r²SCAN run on FeMnV2 [P4/mmm] finished: mean interband ε2 from 800 to 2500 nm = 32
r²SCAN run on V2NiS4 [Fd-3m] finished: electrons per atom (filled shells, Ni 3d) = 8.6, band centre from the Fermi level (filled shells, Ni 3d) = -2.08 eV, electrons per atom (filled shells, V 3d) = 3.7, band centre from the Fermi level (filled shells, V 3d) = -2.32 eV, electrons per atom (filled shells, S 3p) = 4.7, band centre from the Fermi level (filled shells, S 3p) = -3.96 eV
r2SCAN+rVV10 shifted to the HSE06 gap run on DyCeK2Se4 [P2/m] finished: refractive index at long wavelengths = 2.10, electronic permittivity = 4.40, refractive index at 589 nm = 2.17, birefringence at long wavelengths = 0.106, birefringence at 589 nm = 0.126, Abbe number = 21
r²SCAN run on AgRh2Mg3 [Cmmm] finished: unscreened plasma energy of free electrons = 4.84 eV, least unscreened plasma energy over polarisations = 4.14 eV, lowest plasmon = 13.92 eV, plasmonic quality −ε1/ε2 at 633 nm = 0.50, sunlight absorbed by an opaque piece = 37 %, daylight through a 10 nm film = 30 %
r²SCAN run on AgSr2Ge2Si [Fmmm] finished: plasma frequency = 1.60 eV, rms Fermi velocity = 4.26 ×10⁵ m/s, resistivity times mean free path = 83.2 ×10⁻¹⁶ Ω m², lowest plasma frequency = 1.23 eV, highest plasma frequency = 1.86 eV, resistivity times mean free path along best axis = 63.5 ×10⁻¹⁶ Ω m²
r²SCAN run on Na3Rh2NpS6 [C2/m] finished: electron density of states mass = 1.9 m_e, effective density of conduction states at 300 K = 6.7e+19 per cm³, distance to the next conduction band of its spin = 0.13 eV, hole mass = 2.3 m_e, hole density of states mass = 3.4 m_e, effective density of valence states at 300 K = 1.6e+20 per cm³
r2SCAN+rVV10 run on Sr4SbBr5 [Immm] finished: electron mass (along a) = 0.24 m_e, electron mass (along b) = 0.41 m_e, electron mass (along c) = 2.9 m_e
r²SCAN run on ZnNiY3 [Fmmm] finished: mean Bader basin volume (Y) = 19.2 Å³, mean Bader basin volume (Ni) = 28.2 Å³, mean Bader basin volume (Zn) = 30.3 Å³